Relaxed structures from a DFT study of O on P's site at the P core of the 90° Shockley partial in InP (F-43m)

They can include metastable forms and reference structures, such as a clean host or a free molecule. Learned potentials proposed many of the starting structures, and made any amorphous part.

The defect in the dipole's cell (In288OP287, net moment 1 μB), relaxed in r2SCAN:
576
Lattice="20.4103 -20.5032 0.021 22.9027 20.5032 -0.0398 0 0 16.707" pbc="T T T"
P 11.417 -10.669 0.022
P 21.141 -7.262 0.003
P 28.305 -7.266 0.004
In 8.951 -6.364 0.016
In 23.55 -6.398 0.002
In 30.705 -6.43 0.032
P 8.852 -3.809 0.015
In 3.959 -2.978 0.005
In 18.937 -2.986 -0.001
P 19.367 -0.451 -0.008
In 1.104 0.426 0.002
In 8.185 0.41 0.034
P 36.874 2.933 -0.011
P 22.073 2.989 -0.011
In 17.377 3.901 -0.006
In 24.49 3.861 -0.013
P 31.884 6.349 0.035
P 17.44 6.445 0.003
P 24.601 6.416 -0.006
In 34.305 7.249 -0.008
In 19.832 7.28 -0.005
In 27.022 7.26 0
P 19.841 9.832 0.003
P 27.054 9.822 -0.006
In 15.036 10.626 0.028
In 22.237 10.692 -0.01
In 29.473 10.684 0.007
P 22.181 13.25 -0.017
P 29.44 13.247 -0.015
In 17.386 14.027 -0.009
In 24.586 14.103 -0.022
P 3.529 -0.44 0.065
In 31.866 3.766 0.102
P 15.003 13.175 0.087
In 14.544 0.6 0.194
In 33.177 -3.104 0.271
P 33.926 -0.631 0.896
In 12.054 0.602 1.463
P 35.998 -0.633 1.74
P 12.758 -3.715 1.929
In 12.674 -6.294 2.031
P 30.056 -0.509 1.998
In 25.395 0.436 1.988
In 40.841 0.446 2.035
P 11.425 3.046 2.011
In 6.754 3.895 2.031
In 13.784 3.955 2.042
In 9.062 7.281 2.03
P 20.819 16.642 2.046
In 23.211 17.508 2.044
P 22.834 20.056 2.045
P 17.62 -17.509 2.087
In 20.032 -16.65 2.094
P 19.91 -14.095 2.093
P 27.08 -14.061 2.068
In 15.03 -13.265 2.098
In 22.318 -13.243 2.092
P 15.037 -10.685 2.093
P 22.284 -10.686 2.089
P 29.445 -10.68 2.079
In 31.854 -9.898 2.088
In 10.216 -9.762 2.116
In 17.465 -9.822 2.095
In 24.683 -9.824 2.09
P 31.841 -7.36 2.099
P 17.521 -7.255 2.1
P 24.721 -7.269 2.087
P 10.232 -7.175 2.103
In 19.949 -6.404 2.093
In 27.12 -6.428 2.087
P 27.235 -3.871 2.072
P 5.218 -3.816 2.106
P 20.121 -3.844 2.093
In 36.507 -3.146 2.096
In 22.552 -2.973 2.069
In 29.629 -3.048 2.07
In 7.644 -2.912 2.141
In 15.288 -2.922 2.062
P 15.906 -0.433 2.117
P 22.955 -0.43 2.055
In 4.781 0.429 2.131
In 18.282 0.426 2.108
P 4.39 2.976 2.071
P 18.507 2.983 2.083
P 25.714 2.984 2.059
In 35.544 3.72 2.077
In 28.171 3.807 2.065
In 20.9 3.852 2.085
P 35.508 6.317 2.068
P 21.005 6.41 2.086
P 28.248 6.378 2.079
P 13.832 6.492 2.073
In 30.679 7.234 2.128
In 16.242 7.265 2.091
In 23.406 7.276 2.085
P 16.24 9.811 2.112
P 23.436 9.837 2.082
P 30.707 9.817 2.095
In 18.631 10.663 2.09
In 25.848 10.694 2.082
P 18.58 13.216 2.09
P 25.81 13.256 2.071
In 20.967 14.086 2.073
In 28.226 14.127 2.077
In 34.223 -6.545 2.222
P 33.035 2.878 2.244
P 7.236 -0.374 2.252
P 34.158 -4.008 2.396
In 32.355 0.41 2.644
P 12.319 -0.412 3.855
In 28.84 0.415 4.038
In 37.082 0.425 3.988
In 11.646 -2.879 4.088
P 26.454 -0.444 4.13
P 39.56 -0.439 4.054
P 14.917 2.988 4.12
P 36.848 2.969 4.147
P 7.874 3.106 4.141
In 39.287 3.838 4.129
In 10.264 3.942 4.111
P 10.254 6.484 4.12
P 24.425 16.647 4.14
In 19.63 17.523 4.13
P 21.225 -17.521 4.18
In 23.626 -16.662 4.184
P 16.275 -14.105 4.18
P 23.504 -14.108 4.18
In 25.899 -13.253 4.173
In 18.697 -13.247 4.18
P 11.422 -10.679 4.195
P 18.676 -10.687 4.179
P 25.851 -10.7 4.176
In 28.248 -9.874 4.171
In 13.836 -9.764 4.173
In 21.09 -9.831 4.178
P 21.143 -7.273 4.176
P 28.247 -7.332 4.178
P 13.864 -7.179 4.152
In 30.656 -6.588 4.191
In 16.316 -6.361 4.184
In 23.548 -6.405 4.174
In 9.03 -6.235 4.194
P 30.633 -4.066 4.17
P 37.694 -3.905 4.201
P 16.448 -3.798 4.19
P 23.7 -3.849 4.168
P 9.065 -3.628 4.199
In 3.93 -2.991 4.184
In 18.922 -2.967 4.18
In 26.104 -2.989 4.164
P 3.533 -0.448 4.175
P 19.37 -0.434 4.235
In 1.129 0.431 4.15
In 14.714 0.413 4.193
In 21.801 0.431 4.177
P 29.363 2.936 4.182
P 22.092 2.983 4.165
In 17.309 3.834 4.162
In 24.511 3.848 4.155
P 31.881 6.348 4.241
P 17.404 6.393 4.179
P 24.62 6.412 4.164
In 34.311 7.237 4.163
In 12.65 7.293 4.169
In 19.8 7.25 4.172
In 27.041 7.268 4.166
P 12.636 9.833 4.177
P 19.823 9.807 4.176
P 27.082 9.841 4.164
In 15.047 10.612 4.211
In 22.219 10.676 4.17
In 29.503 10.73 4.174
P 22.169 13.234 4.162
P 29.509 13.313 4.158
In 17.391 14.043 4.187
In 24.573 14.092 4.156
In 31.853 3.768 4.328
P 15.025 13.152 4.264
In 8.359 0.588 4.382
In 32.923 -3.129 4.475
P 32.259 -0.641 5.122
In 10.845 0.594 5.654
P 30.185 -0.641 5.954
P 36.122 -0.503 6.134
In 40.815 0.431 6.146
P 11.43 3.045 6.176
In 20.891 3.838 6.246
In 13.816 3.873 6.226
P 13.825 6.433 6.249
In 9.063 7.277 6.222
In 23.404 7.263 6.249
P 25.801 13.239 6.242
In 20.968 14.093 6.248
In 28.216 14.105 6.24
P 20.818 16.653 6.229
In 23.211 17.52 6.229
P 22.844 20.071 6.194
P 17.598 -17.519 6.261
In 20.017 -16.662 6.267
P 19.901 -14.105 6.271
P 27.08 -14.066 6.275
In 22.31 -13.252 6.27
In 15.073 -13.221 6.269
P 15.054 -10.654 6.257
P 22.276 -10.693 6.269
P 29.446 -10.679 6.263
In 31.849 -9.874 6.293
In 10.218 -9.765 6.281
In 17.482 -9.812 6.266
In 24.674 -9.831 6.261
P 17.535 -7.252 6.258
P 24.708 -7.277 6.266
P 31.841 -7.334 6.302
P 10.232 -7.178 6.278
In 27.11 -6.453 6.269
In 19.96 -6.403 6.265
In 12.673 -6.296 6.264
P 27.2 -3.9 6.269
P 5.197 -3.845 6.262
P 20.13 -3.848 6.261
P 12.746 -3.711 6.269
In 29.592 -3.132 6.273
In 36.499 -3.05 6.276
In 22.561 -2.982 6.273
In 7.611 -2.919 6.264
In 15.255 -2.907 6.298
P 6.99 -0.431 6.316
P 22.965 -0.441 6.265
In 4.62 0.423 6.298
In 18.122 0.432 6.306
In 25.372 0.45 6.253
P 4.38 2.982 6.258
P 18.484 2.978 6.253
P 25.697 2.995 6.256
In 28.14 3.836 6.253
In 35.638 3.843 6.278
In 6.755 3.887 6.258
P 21 6.399 6.256
P 28.238 6.4 6.265
P 35.558 6.404 6.254
In 16.226 7.246 6.271
In 30.666 7.263 6.306
P 16.236 9.796 6.299
P 23.433 9.824 6.253
P 30.702 9.837 6.27
In 18.629 10.648 6.267
In 25.845 10.678 6.25
P 18.587 13.201 6.267
In 34.233 -6.531 6.365
P 15.66 -0.369 6.415
P 33.22 2.938 6.429
P 34.183 -3.988 6.475
In 33.843 0.462 6.817
P 10.575 -0.432 8.03
In 29.153 0.394 8.22
In 37.358 0.4 8.169
In 25.894 -13.2 8.347
In 28.273 -9.814 8.345
P 13.896 -7.227 8.328
P 16.49 -3.838 8.345
In 18.938 -2.986 8.349
In 11.272 -2.9 8.259
P 19.366 -0.451 8.343
P 39.742 -0.456 8.28
P 26.658 -0.437 8.27
In 21.77 0.441 8.327
P 29.402 2.948 8.323
P 36.877 2.933 8.346
P 7.934 2.987 8.324
P 22.073 2.989 8.341
P 14.999 3.114 8.335
In 10.293 3.903 8.276
In 17.377 3.901 8.347
In 24.491 3.861 8.338
In 39.291 3.853 8.324
P 24.601 6.417 8.345
P 10.252 6.452 8.305
In 12.646 7.28 8.337
In 19.832 7.28 8.347
In 34.307 7.253 8.346
P 27.054 9.822 8.346
In 22.237 10.692 8.342
P 22.181 13.25 8.337
P 29.44 13.247 8.338
In 24.586 14.103 8.331
P 24.449 16.66 8.315
In 19.615 17.489 8.327
P 21.217 -17.522 8.357
In 23.615 -16.658 8.362
P 16.28 -14.091 8.362
P 23.51 -14.098 8.358
In 18.702 -13.237 8.362
P 11.417 -10.667 8.376
P 18.677 -10.675 8.36
P 25.871 -10.651 8.351
In 13.844 -9.797 8.353
In 21.094 -9.822 8.359
P 21.144 -7.261 8.359
P 28.305 -7.261 8.359
In 8.951 -6.364 8.369
In 16.337 -6.392 8.35
In 23.554 -6.396 8.357
In 30.704 -6.42 8.373
P 30.765 -3.861 8.436
P 37.661 -3.927 8.369
P 8.852 -3.809 8.367
P 23.743 -3.837 8.367
In 3.96 -2.978 8.36
In 26.17 -2.968 8.382
P 3.53 -0.44 8.421
In 1.105 0.426 8.356
In 8.184 0.41 8.389
P 17.441 6.445 8.357
P 31.885 6.356 8.392
In 27.023 7.26 8.352
P 12.628 9.83 8.367
P 19.841 9.832 8.355
In 15.036 10.626 8.386
In 29.473 10.684 8.36
P 15.002 13.174 8.439
In 17.386 14.029 8.351
In 14.544 0.6 8.547
In 31.868 3.775 8.466
In 33.17 -3.091 8.624
P 33.925 -0.622 9.246
In 12.054 0.601 9.817
P 35.995 -0.632 10.092
P 12.756 -3.715 10.282
In 25.388 0.443 10.345
P 17.624 -17.507 10.442
In 20.036 -16.647 10.448
P 19.914 -14.093 10.448
P 27.084 -14.05 10.422
In 22.321 -13.24 10.446
P 15.037 -10.685 10.447
P 22.29 -10.683 10.444
P 29.446 -10.661 10.433
In 17.464 -9.822 10.449
In 24.689 -9.821 10.446
P 24.725 -7.266 10.444
In 19.946 -6.403 10.446
In 27.119 -6.421 10.444
In 12.674 -6.294 10.384
P 20.107 -3.843 10.45
In 22.533 -2.969 10.43
In 15.285 -2.924 10.412
P 30.082 -0.569 10.389
P 22.948 -0.427 10.41
In 40.843 0.447 10.393
P 4.394 2.981 10.425
P 11.425 3.046 10.366
P 18.507 2.983 10.435
P 25.71 2.989 10.415
In 35.546 3.723 10.432
In 28.166 3.816 10.425
In 6.756 3.904 10.385
In 20.899 3.853 10.435
In 13.785 3.952 10.399
P 35.508 6.319 10.422
P 21.006 6.41 10.437
P 28.245 6.385 10.435
P 13.837 6.489 10.436
In 9.065 7.296 10.386
In 16.245 7.264 10.446
In 23.406 7.278 10.436
P 23.437 9.837 10.434
P 30.706 9.82 10.449
In 18.635 10.66 10.445
In 25.848 10.695 10.434
P 18.583 13.213 10.445
P 25.812 13.258 10.424
In 20.969 14.084 10.429
In 28.228 14.128 10.43
P 20.828 16.641 10.41
In 23.217 17.511 10.403
P 22.837 20.058 10.401
In 15.031 -13.264 10.452
In 10.215 -9.761 10.469
In 31.836 -9.832 10.471
P 17.519 -7.255 10.453
P 31.808 -7.273 10.496
P 10.232 -7.175 10.456
P 27.317 -3.874 10.479
P 5.22 -3.815 10.46
In 36.465 -3.144 10.479
In 7.645 -2.911 10.494
P 15.905 -0.435 10.468
In 4.782 0.434 10.485
In 18.28 0.426 10.459
In 30.677 7.238 10.483
P 16.244 9.81 10.468
In 34.22 -6.546 10.569
P 7.236 -0.373 10.607
P 33.039 2.879 10.603
In 29.766 -3.152 10.686
P 34.095 -4.014 10.769
In 32.357 0.412 11.003
P 12.32 -0.413 12.208
In 37.076 0.427 12.34
In 11.647 -2.88 12.442
P 39.555 -0.438 12.408
In 28.832 0.413 12.374
P 21.233 -17.513 12.535
In 23.634 -16.65 12.537
P 16.275 -14.104 12.534
P 23.518 -14.093 12.534
In 18.697 -13.246 12.533
In 25.914 -13.226 12.527
P 11.42 -10.68 12.549
P 18.677 -10.686 12.532
P 25.883 -10.666 12.53
In 13.834 -9.766 12.526
In 21.091 -9.831 12.531
In 28.284 -9.816 12.526
P 21.14 -7.272 12.529
P 28.298 -7.256 12.534
P 13.862 -7.181 12.506
In 16.313 -6.362 12.537
In 23.544 -6.404 12.525
In 9.031 -6.234 12.548
P 16.437 -3.799 12.544
P 23.691 -3.848 12.52
In 3.935 -2.989 12.538
In 18.906 -2.965 12.532
In 26.093 -2.997 12.51
P 3.536 -0.445 12.529
P 26.446 -0.448 12.48
In 1.133 0.437 12.505
In 14.716 0.407 12.546
In 21.793 0.436 12.529
P 29.357 2.932 12.536
P 14.921 2.981 12.473
P 22.088 2.987 12.518
P 36.85 2.97 12.501
P 7.876 3.111 12.495
In 17.311 3.832 12.515
In 39.289 3.839 12.484
In 10.266 3.947 12.464
In 24.505 3.855 12.507
P 17.408 6.391 12.532
P 24.617 6.417 12.517
P 10.255 6.491 12.473
In 19.803 7.248 12.525
In 34.309 7.236 12.517
In 12.648 7.306 12.52
In 27.037 7.276 12.519
P 12.636 9.85 12.527
P 19.828 9.805 12.529
P 27.081 9.846 12.518
In 22.223 10.675 12.523
In 29.503 10.732 12.528
P 22.173 13.233 12.516
P 29.509 13.314 12.512
In 17.39 14.037 12.539
In 24.576 14.092 12.51
P 24.432 16.648 12.495
In 19.623 17.525 12.483
In 30.659 -6.327 12.564
O 30.68 -4.076 12.603
P 37.686 -3.91 12.555
P 9.066 -3.628 12.553
P 19.364 -0.433 12.588
P 31.879 6.348 12.595
In 15.051 10.618 12.564
P 15.021 13.156 12.616
In 8.36 0.592 12.735
In 31.847 3.768 12.68
In 32.727 -3.212 12.798
P 32.237 -0.695 13.457
In 10.846 0.594 14.006
P 30.162 -0.704 14.263
In 29.674 -3.234 14.427
P 36.111 -0.503 14.484
In 40.812 0.431 14.499
P 11.431 3.045 14.528
P 22.844 20.073 14.545
P 17.6 -17.519 14.614
In 20.019 -16.662 14.62
P 19.902 -14.104 14.624
P 27.084 -14.057 14.628
In 22.312 -13.252 14.622
In 15.068 -13.225 14.622
P 15.051 -10.657 14.61
P 22.278 -10.693 14.621
P 29.45 -10.663 14.616
In 10.217 -9.766 14.635
In 17.478 -9.814 14.619
In 24.677 -9.834 14.613
In 31.839 -9.824 14.62
P 17.531 -7.254 14.611
P 24.701 -7.281 14.617
P 31.827 -7.267 14.625
P 10.232 -7.179 14.632
In 27.099 -6.467 14.622
In 19.955 -6.404 14.617
In 12.672 -6.297 14.618
P 27.251 -3.922 14.571
P 5.2 -3.844 14.616
P 20.114 -3.848 14.61
P 12.745 -3.713 14.624
In 36.448 -3.054 14.599
In 22.538 -2.977 14.614
In 7.612 -2.919 14.618
P 22.956 -0.438 14.615
In 25.361 0.457 14.594
P 4.384 2.986 14.612
P 18.484 2.978 14.608
P 25.69 3 14.606
In 20.89 3.839 14.602
In 28.131 3.845 14.597
In 35.628 3.833 14.628
In 6.757 3.894 14.61
In 13.819 3.869 14.575
P 13.83 6.428 14.589
P 21 6.4 14.611
P 28.235 6.406 14.615
P 35.552 6.396 14.607
In 16.229 7.247 14.622
In 9.066 7.29 14.573
In 23.404 7.264 14.605
P 16.24 9.796 14.649
P 23.434 9.825 14.609
P 30.702 9.837 14.624
In 18.634 10.646 14.618
In 25.846 10.679 14.606
P 18.59 13.198 14.617
P 25.802 13.24 14.597
In 20.969 14.093 14.6
In 28.217 14.105 14.594
P 20.821 16.652 14.574
In 23.213 17.522 14.579
In 34.238 -6.525 14.725
In 15.253 -2.908 14.655
P 6.992 -0.43 14.668
In 4.623 0.427 14.651
In 18.122 0.432 14.662
In 30.664 7.263 14.66
P 34.117 -3.986 14.784
P 15.66 -0.371 14.77
P 33.21 2.913 14.771
In 33.82 0.429 15.164
P 10.575 -0.431 16.382
In 29.133 0.398 16.524
In 37.349 0.4 16.519
In 11.273 -2.9 16.615
P 39.735 -0.456 16.63
P 26.647 -0.44 16.606
In 10.293 3.902 16.627
P 21.216 -17.522 16.711
In 23.614 -16.659 16.716
P 16.278 -14.092 16.714
P 23.509 -14.099 16.711
In 18.7 -13.238 16.714
In 25.893 -13.202 16.702
P 18.676 -10.676 16.712
P 25.871 -10.653 16.705
In 13.843 -9.798 16.706
In 21.092 -9.823 16.71
In 28.274 -9.819 16.705
P 13.895 -7.228 16.682
In 16.336 -6.393 16.705
P 30.777 -3.868 16.664
P 37.654 -3.929 16.68
P 16.49 -3.839 16.701
P 23.736 -3.839 16.688
In 26.158 -2.972 16.667
In 21.77 0.44 16.683
P 29.396 2.947 16.654
P 7.934 2.987 16.675
P 14.999 3.115 16.687
In 39.288 3.852 16.676
P 10.252 6.451 16.653
In 12.648 7.274 16.67
P 12.632 9.822 16.674
P 24.448 16.66 16.666
In 19.609 17.49 16.663
